GGA-PBE predicts that Pt5V3C2 in P4/mbm has a maximum local spin moment of 0.030 Bohr magnetons.
LDA gives NbTiN2 in P-6m2 (at the lattice parameters of HfNbN2) a theoretical E_g of 0.00 eV.